According to r2SCAN+rVV10, AsNpTe in #11 has a largest local spin moment inside an integration sphere of 3.68 μB. At the r²SCAN level, O4SnTe in #30 shows a minimum tellurium–oxygen bond distance d_min of 1.95 Å and a minimum tin–oxygen bond distance d_min of 2.02 Å. At the r2SCAN+rVV10 level, C3H10Mn2N2Se2 in #36 shows an E_above_hull of 57 meV/atom, a cohesive energy Ec of 3.97 eV/atom and a ρ_calc of 2.60 g/cm3. At the r2SCAN+rVV10 level, K2LiPaS4 in P2/m shows a DOS effective mass md* of the conduction band of 14 m0, an effective density of states at the conduction band edge at 300 K of 1.3e+21 per cm³, an energy offset of the second conduction band from the first of 0.05 eV, a hole effective mass mh* of 2.6 m0, a valence band DOS mass of 5.2 m0 and an effective density of states for holes at T = 300 K of 3e+20 per cm³. At the r²SCAN level, CsK2TcO4 (cesium potassium technetium oxide) in #121 shows a calculated smallest direct gap of 1.42 eV. According to r2SCAN shifted to the HSE06 gap, K2ScSi4O10F in I4/m has a refractive index at 589 nm (E ⊥ c) of 1.57 and a refractive index along the c axis at 589 nm of 1.54. According to r²SCAN, Sr3CdF8 (strontium cadmium fluoride) in #139 has an electron eff. mass (ab plane) of 0.60 m0 and an electron effective mass along c of 0.66 m0. At the r2SCAN+rVV10 level, Ag3InAl2Se6 (silver indium aluminum selenide) in #82 shows an occupation n_4p per Se atom of 4.7 and a barycentre of the filled part of the Se 4p band referenced to the valence band edge Ev of -2.80 eV.